Calculated properties

According to r²SCAN, Ba3MgO4 (space group Cmcm) has a density ρ of 5.63 g/cm3, an energy above the convex hull of competing phases of 35 meV per atom and a cohesive energy per atom of 5.18 eV per atom.
At the r2SCAN+rVV10 level, AgSbTe (space group #13) shows a density ρ of 6.48 g/cm3, an energy above the convex hull of competing phases of 71 meV per atom, a cohesive energy per atom of 2.83 eV per atom and a DOS at E$_{F}$ of 0.00 per eV per atom.
At the r2SCAN+U level, IrMoO$_{6}$ (space group #148) shows a density ρ of 6.26 g/cm3, an energy above the convex hull of competing phases of 104 meV per atom and a DOS at E$_{F}$ of 0.15 per eV per atom.
At the r²SCAN level, TiCo$_{2}$Pt (space group #225) shows a density ρ of 11.14 g/cm3, an energy above the convex hull of competing phases of 166 meV per atom, a cohesive energy per atom of 5.29 eV per atom and a DOS at E$_{F}$ of 1.05 per eV per atom.
According to r2SCAN+rVV10, MoNi$_{3}$As$_{3}$ (space group #25) has a density ρ of 8.52 g/cm3, an energy above the convex hull of competing phases of 43 meV per atom and a DOS at E$_{F}$ of 0.47 per eV per atom.
At the r²SCAN level, Ta$_{3}$B (space group #63) shows a density ρ of 15.65 g/cm3, an energy above the convex hull of competing phases of 27 meV per atom, a cohesive energy per atom of 7.96 eV per atom and a DOS at E$_{F}$ of 0.67 per eV per atom.
At the r2SCAN+U level, Cs$_{2}$NiFeO$_{4}$ (space group #17) shows a density ρ of 5.10 g/cm3 and an energy above the convex hull of competing phases of 38 meV per atom.
According to r2SCAN+rVV10, AgZn$_{3}$ScSe$_{5}$ (space group #6) has a density ρ of 5.37 g/cm3, an energy above the convex hull of competing phases of 98 meV per atom, a cohesive energy per atom of 3.51 eV per atom and a DOS at E$_{F}$ of 0.21 per eV per atom.
According to r²SCAN, SrMgMn$_{2}$O$_{3}$Te (space group #107) has a density ρ of 5.10 g/cm3 and a cohesive energy per atom of 4.67 eV per atom.
According to r²SCAN, BaAu$_{3}$GaS$_{4}$ (space group #12) has a density ρ of 6.45 g/cm3, an energy above the convex hull of competing phases of 67 meV per atom and a cohesive energy per atom of 3.82 eV per atom.
According to r²SCAN, CrNiC (space group #11) has a density ρ of 7.28 g/cm3, an energy above the convex hull of competing phases of 119 meV per atom, a cohesive energy per atom of 5.14 eV per atom and a DOS at E$_{F}$ of 0.47 per eV per atom.
According to r²SCAN, Ti$_{3}$B$_{2}$ (space group #31) has a density ρ of 4.59 g/cm3, an energy above the convex hull of competing phases of 6 meV per atom, a cohesive energy per atom of 6.00 eV per atom and a DOS at E$_{F}$ of 0.53 per eV per atom.
At the r2SCAN+rVV10 level, ScAlP2 (space group Pnma) shows a density ρ of 2.76 g/cm3, an energy above the convex hull of competing phases of 278 meV per atom and a cohesive energy per atom of 4.70 eV per atom.
According to r2SCAN+rVV10, ordered In$_{0.5}$Al$_{0.5}$Se (space group #15) has a density ρ of 4.76 g/cm3, an energy above the convex hull of competing phases of 43 meV per atom and a cohesive energy per atom of 3.74 eV per atom.
At the r²SCAN level, PdN$_{2}$O$_{2}$F$_{4}$ (space group #64) shows a density ρ of 3.00 g/cm3 and a cohesive energy per atom of 3.28 eV per atom.
When MoO3 (orthorhombic, Pnma) is measured, the cohesive energy is 2136 kJ/mol, or 5.535 eV per atom (atomization energy at 0 K). When MoO3 (rhombic, Pnma) is measured, the density is 4.7 g/cm³. At the r2SCAN+rVV10 level, molybdic oxide (MoO$_{3}$) (space group #13) (no spin) shows a density ρ of 4.64 g/cm3 and a cohesive energy per atom of 5.73 eV per atom.